Calculated properties

SbFeO<sub>2</sub>F<sub>2</sub> (space group C2/c, no. 15), Ti<sub>Sb</sub>, 1 in 6 | r2SCAN+rVV10 (remark: doubtful: it includes the strain energy of another functional's geometry) | substitution energy: -3.5 eV
AgInS2 (space group Pmn21), Te substituting for S (next to 1 Ag and 3 In), 1 in 16 | GGA-PBEsol | substitution energy: 0.5 eV
orthorhombic perovskite AlScO<sub>3</sub>, Ti<sub>Sc</sub>, 1 in 8 | GGA-PBEsol | substitution energy: 2.5 eV
In<sub>2</sub>ZnS<sub>2</sub>Se<sub>2</sub> (space group P1, no. 1), I<sub>Se</sub> (site 2 of 2), 1 in 10 | GGA-PBEsol | substitution energy: 1.1 eV
cubic antiperovskite Ca3GeO (space group Pm-3m), Na substituting for Ca, 1 in 24 | GGA-PBEsol (remark: doubtful: a reported test of magnetic order or of stability may not show what is said of it) | substitution energy: 0.9 eV
Ir<sub>4</sub>Zr<sub>3</sub> (space group R-3, no. 148), Pd<sub>Ir</sub> (14-fold site), 1 in 16 | r²SCAN | substitution energy: -0.3 eV
TiZrSe<sub>4</sub> (space group P2/m, no. 10), C<sub>Se</sub> (next to 1 Ti and 2 Zr), 1 in 16 | SevenNet-0 (machine-learned potential) (remark: doubtful: it includes the strain energy of another functional's geometry) | substitution energy: 3.2 eV
MoNb<sub>4</sub>CN<sub>4</sub> (space group P3m1, no. 156), Hf<sub>Nb</sub> (site 2 of 4), 1 in 16 | PET-MAD-S 1.6 (machine-learned potential) | substitution energy: -0.8 eV
RhMo<sub>3</sub>Nb<sub>4</sub> (space group Pmmm, no. 47), W<sub>Nb</sub> (next to 4 Mo and 4 Rh), 1 in 16 | rev-vdW-DF2 (remark: doubtful: it includes the strain energy of another functional's geometry) | substitution energy: 0.7 eV
SnIr (space group P-3m1, no. 164), Ta<sub>Sn</sub>, 1 in 18 | GGA-PBEsol | substitution energy: 0.1 eV
NiPtSi (space group P4/nmm, no. 129), In<sub>Si</sub>, 1 in 8 | r²SCAN | substitution energy: 1.6 eV
AgMgSr<sub>2</sub> (space group Fm-3m, no. 225), Ba<sub>Sr</sub>, 1 in 16 | rSCAN (remark: doubtful: it includes the strain energy of another functional's geometry) | substitution energy: 0.0 eV